Calculated properties

orthorhombic Al3 Sc1 Ti2 in Imma by r2SCAN -> mean Bader charge (Sc) 1.21 e, mean Bader charge (Ti) 0.77 e, mean Bader charge (Al) -0.92 e